Task: estimate the PBEsol on HSE06 geometries result for the Fe-Mg pair (Fe_{Ga}–Mg_{Ga}) in hexagonal GaN (charge 0, spin 2, about Cs symmetry, nucleus: Ga with 4 N at 1.93 to 1.96 Å, 3.2 Å from the atom with the most spin, mean of 2 alike).
Answer: quadrupole coupling eQVzz/h of ⁶⁹Ga 9.74 MHz and net spin on the atom (in its Voronoi cell) 0.021 electrons

Task: estimate the PBEsol on HSE06 geometries result for Zr on Ga's site next to interstitial O in β-Ga2O3 (C2/m) (charge 0, spin 1/2, on the Ga site with 6 O at a mean 2.00 Å, about C1 symmetry, nucleus: Ga with 4 O at 1.83 to 1.89 Å, 2.38 Å from the atom with the most spin) (remark: this charge is never the stable one).
Answer: quadrupole coupling eQVzz/h of ⁶⁹Ga 26.4 MHz and net spin on the atom (in its Voronoi cell) -0.004 electrons